formula	space group	case	method	result
Hf2Nb2CrN5	R3m	-4.5% biaxial strain in the (0001) plane	GGA-PBEsol	a-axis lattice constant 2.971 Å; unit-cell edge length c 38.97 Å; volumetric mass density 11.12 g/cm3; average distance from each atom to its closest neighbor 2.134 Å; shortest bond length from Hf to its first coordination sphere 2.169 Å; maximum first-shell Hf–neighbour separation r_max 2.178 Å
Cd2SSe	R-3m	+1.6% biaxial strain in the (0001) plane	GGA-PBE	a-axis lattice constant 4.038 Å; unit-cell edge length c 19.23 Å; volumetric mass density 6.160 g/cm3; average distance from each atom to its closest neighbor 2.812 Å; shortest bond length from Se to its first coordination sphere 2.864 Å; maximum first-shell Se–neighbour separation r_max 2.864 Å